| formula | symmetry | case | theory | result | experiment |
|---|---|---|---|---|---|
| Lu2UO6 | P321, No. 150 | temperature: 300 | r²SCAN | phonon thermal conductivity along the c axis at 300 K from r2SCAN Boltzmann transport calculations 4.32 W/m·K | - |
| Li4PbMnO6 | C2, No. 5 | - | r²SCAN+U | largest local moment 2.66 μB; spontaneous magnetization 0.00 T; E(lowest non-FM order) − E(FM) -6 meV per magnetic atom | - |
| SrMgMn(PO4)2 | P-1, No. 2 | - | r²SCAN+U | volume per atom 12.1 Å³ per atom | - |
| SrBi2Nb2O9(110) | Cmc2_1, No. 36 | - | r²SCAN+rVV10 | surface energy σ 1.14 J/m² | - |
| Y2Zr3Si4(221) | P4_12_12, No. 92 | - | r²SCAN | surface energy σ 1.72 J/m² | - |
| W5N6 | P6_3/mcm, No. 193 | - | r²SCAN | crystallographic density D_x 14.36 g/cm^3; E_hull (compound itself excluded from the hull) 172 meV/atom; cohesive energy 6.58 eV atom⁻¹; N(E_F) 0.02 per eV per atom | - |
| SrGa2Te4(011) | Cccm, No. 66 | - | r²SCAN+rVV10 | ionization potential 5.68 eV | - |
| MgMo2O4 | Fd-3m | - | Boltzmann equation in r²SCAN+U | wave-like tunneling fraction of the lattice thermal conductivity at 300 K from the Boltzmann transport equation with r2SCAN+U 1.62 %; mean phonon Γ/ω at 300 K (r2SCAN+U BTE) 0.50 % | - |
| ordered Mg0.2Cd0.8S | I-4, No. 82 | - | a model fitted to full electron-phonon transport (PBEsol, on bands fitted to HSE06's) | peak directionally averaged thermoelectric power factor for electrons, predicted by a model fit to full matrix elements 3.5 μW/(cm K²) | - |
| orthorhombic CaNbO3 | - | - | r²SCAN, for the best-conducting or the mean polarisation | first plasmon energy E_p (best-conducting or mean polarisation) 2.08 eV | - |
| monoclinic Cr3Se4 | - | - | r²SCAN | bulk modulus K 70 GPa | - |
| chalcopyrite AgGaSe2 | I-42d | - | r²SCAN | lattice thermal conductivity along the a axis at 300 K from the Boltzmann transport equation with r2SCAN 0.84 W/m·K; lattice contribution to the thermal conductivity along b at 300 K (Boltzmann transport, r2SCAN meta-GGA) 0.84 W/m·K; phonon thermal conductivity along the c axis at 300 K from r2SCAN Boltzmann transport calculations 0.73 W/m·K; phonon MFP at 50% of cumulative κ_L at 300 K from the Boltzmann transport equation with r2SCAN 7.5 nm; direction-averaged phonon thermal conductivity of the isotopically pure crystal at 300 K from the Boltzmann transport equation with r2SCAN 0.81 W/m·K; 4ph scattering rate Γ_4ph normalised by the total rate for heat-carrying modes at 300 K (BTE with r2SCAN force constants) 34.2 % | thermal conductivity 1.1 W/(m K) (single crystal, in the basal plane), thermal conductivity 1 W/(m K) (single crystal, along c) |
| Rb2Sc4O7 | P-31m | - | r²SCAN | enthalpy of formation -3.27 eV atom⁻¹ | - |
| Mn2FeO5 | Cmcm, No. 63 | - | r²SCAN+U | enthalpy of formation -1.80 eV atom⁻¹ | - |
| Na2AgSb | Cmcm, No. 63 | - | strained cells' levels (r²SCAN, without spin-orbit coupling) | electron DP constant 1.7 eV | - |
| zinc-blende MgS | - | - | r²SCAN | lattice thermal conductivity along the a axis at 300 K from the Boltzmann transport equation with r2SCAN 43.36 W/m·K; lattice contribution to the thermal conductivity along b at 300 K (Boltzmann transport, r2SCAN meta-GGA) 43.36 W/m·K; phonon thermal conductivity along the c axis at 300 K from r2SCAN Boltzmann transport calculations 43.36 W/m·K; phonon MFP at 50% of cumulative κ_L at 300 K from the Boltzmann transport equation with r2SCAN 66.2 nm; direction-averaged phonon thermal conductivity of the isotopically pure crystal at 300 K from the Boltzmann transport equation with r2SCAN 46.05 W/m·K; 4ph scattering rate Γ_4ph normalised by the total rate for heat-carrying modes at 300 K (BTE with r2SCAN force constants) 12.0 % | - |